DFT results

With PET-OMAD-S (machine-learned potential), we obtain for cubic SnPb in Fm-3m a bulk modulus of 47 GPa.
With PBEsol, we obtain for a sheet of ZrS2 (both in-plane lattice constants changed by +2%) a theoretical smallest direct gap of 1.648 eV.
Calculations on tetragonal GeAlAsSe in P4/mmm with PBEsol yield a volume of 19.5 Å³ per atom.
With MACE-MPA-0 (machine-learned potential), we obtain for SnWO5 in Pmn21 a volume of 14.5 Å³ per atom.